DFT results

We ran HSE06 on Ga2AlNP2 (space group Imm2) and found that its calculated VBM–CBM gap is 1.20 eV.